hybrid DFT (HSE06) gives a Ga-on-Sn substitution in A15 Mo3Sn (space group Pm-3n) (on 1 of 8 sublattice sites) a density of states within about 0.4 eV of the Fermi energy of 0.447 states/eV per atom.
DFT (PBEsol) gives Co2PtNi (space group P4/mmm) a density of states within about 0.4 eV of the Fermi energy of 1.160 states/eV per atom, an electron spin polarization in an energy window around EF of -58.69 % and a maximum spin magnetic moment on a single atom of 1.776 μB.
HISS predicts that a neutral Zn vacancy in TiCu3Zn4 (space group P4/mmm) (32-atom cell) (remark: doubtful: the run may have ended in a false, metastable or unconverged electronic or spin state) has a density of states within about 0.4 eV of the Fermi energy of 0.350 states/eV per atom.
HISS predicts that Sb substituting for Ge in Au3Cu2Ge (space group P4/mmm) (1 in 4) (remark: doubtful) has a density of states within about 0.4 eV of the Fermi energy of 0.282 states/eV per atom.